Within r2SCAN, hexagonal BaBe<sub>3</sub>O<sub>4</sub> (space group P6<sub>3</sub>22) is found to have a magnetization M of 0.00 μB per atom.

orthorhombic UNpWB<sub>6</sub> (space group Pbam) was studied in r2SCAN, where its magnetization M equals 0.00 μB per atom.

Within r2SCAN, monoclinic NiTi<sub>2</sub>N<sub>3</sub> (space group C2/m) is found to have a magnetization M of 0.00 μB per atom.

hexagonal Hf<sub>2</sub>HgSe (space group P6<sub>3</sub>/mmc) was studied in r2SCAN, where its magnetization M equals 0.00 μB per atom.

monoclinic K<sub>4</sub>Sc<sub>3</sub>SbS<sub>8</sub> (space group C2/m) was studied in r2SCAN+rVV10, where its magnetization M equals 0.00 μB per atom.

Within r2SCAN, HoAu3 (space group C2/m) (remark: 4f moments left out) is found to have a magnetization M of 0.00 μB per atom.

Within r2SCAN, GeNb2O7 (space group P2/c) is found to have a magnetization M of 0.00 μB per atom.

Mn2ReTcO6 (space group R3) was studied in r2SCAN+U, where its magnetization M equals 0.00 μB per atom.